First-principles data

Compound  Space group  Case  Functional  Result
Ba4TaRu3O12  R-3m  neutral O vacancy (next to 2 Ru), 40-atom cell  r2SCAN+D3(BJ)  density of states within about 0.4 eV of the Fermi energy 0.277 states/eV per atom; spin polarization near EF -68.18 %; M_tot per cell 5.998 μB; maximum atom-resolved spin moment 1.115 μB
Ba6Au2Al  Fmmm  neutral Ba vacancy (9-fold site), 27-atom cell  HSE06  density of states within about 0.4 eV of the Fermi energy 0.755 states/eV per atom
Nb2Cr3Si  P6_3/mmc  -  r2SCAN+rVV10  density of states within about 0.4 eV of the Fermi energy 0.513 states/eV per atom
Ti7CuAl6  P2/m  Zr substituting for Ti (site 2 of 4), 1 in 14  r2SCAN  density of states within about 0.4 eV of the Fermi energy 0.845 states/eV per atom
TaNb7As2P6  Cm  neutral point defect V_P (site 1 of 6), 32 atoms per supercell  HISS  density of states within about 0.4 eV of the Fermi energy 0.231 states/eV per atom
Zr3PdAl3Ge2  P31m  point defect Si_Ge, 1 of 6 replaced  TM  density of states within about 0.4 eV of the Fermi energy 0.637 states/eV per atom
CoNi4Cu3  P3m1  -  AM05  density of states within about 0.4 eV of the Fermi energy 1.146 states/eV per atom; spin polarization near EF -54.41 %; maximum atom-resolved spin moment 1.608 μB
Sr2TiRuO6  Fm-3m  -  HSE06  density of states within about 0.4 eV of the Fermi energy 0.168 states/eV per atom; spin polarization near EF -100 %; maximum atom-resolved spin moment 1.298 μB
Ba3In2Sn3  Cmcm  point defect Cd_Sn (9-fold site), doped with 16.7% cadmium  r2SCAN  density of states within about 0.4 eV of the Fermi energy 0.390 states/eV per atom
Ti2FeRh2CuAl2  P-4m2  neutral point defect Ti_Rh (site 1 of 2), 32 atoms per supercell  HSE12s  density of states within about 0.4 eV of the Fermi energy 0.396 states/eV per atom; spin polarization near EF 18.41 %; M_tot per cell 10.26 μB; maximum atom-resolved spin moment 2.812 μB
MnGaGe  P4/nmm  point defect Pt_Ge, 1 of 8 replaced  SOGGA11  density of states within about 0.4 eV of the Fermi energy 0.542 states/eV per atom; spin polarization near EF -25.37 %; M_tot per cell 14.45 μB; maximum atom-resolved spin moment 1.921 μB
HfTaAg  P4/nmm  point defect Mo_Ta, 1 of 8 replaced  HSE06  density of states within about 0.4 eV of the Fermi energy 0.643 states/eV per atom